DFT results

Formula	Symmetry	Functional	Result
Mg2NiGa8	P4/mmm	DFT (r2SCAN)	imaginary part of the dielectric constant due to interband transitions at 0.5 eV 189; imaginary part of the dielectric constant due to interband transitions at 0.75 eV 106; imaginary part of the dielectric constant due to interband transitions at 1 eV 63; imaginary part of the dielectric constant due to interband transitions at 1.25 eV 47; imaginary part of the dielectric constant due to interband transitions at 1.5 eV 37; imaginary part of the dielectric constant due to interband transitions at 2 eV 28
Pt9Zn2Sn	P4/mmm	DFT (r2SCAN)	imaginary part of the dielectric constant due to interband transitions at 3 eV 14; imaginary part of the dielectric constant due to interband transitions at 5 eV 6.8
NbNi9Al2	P4/mmm	DFT (r2SCAN)	imaginary part of the dielectric constant due to interband transitions at 0.5 eV 26; imaginary part of the dielectric constant due to interband transitions at 0.75 eV 46; imaginary part of the dielectric constant due to interband transitions at 1 eV 54; imaginary part of the dielectric constant due to interband transitions at 1.25 eV 64; imaginary part of the dielectric constant due to interband transitions at 1.5 eV 60; imaginary part of the dielectric constant due to interband transitions at 2 eV 29
Hg2InSe	C2/m	r²SCAN+rVV10	imaginary part of the dielectric constant due to interband transitions at 0.5 eV 1.9; imaginary part of the dielectric constant due to interband transitions at 0.75 eV 1.5; imaginary part of the dielectric constant due to interband transitions at 1 eV 1.2; imaginary part of the dielectric constant due to interband transitions at 1.25 eV 4.4; imaginary part of the dielectric constant due to interband transitions at 1.5 eV 11; imaginary part of the dielectric constant due to interband transitions at 2 eV 17